Simulation summary

Formula; Symmetry; Method; P-wave modulus (AMSET input) [GPa]
kochkarite (PbBi4Te7); P-3m1; strained cells' stresses (r²SCAN+rVV10); 57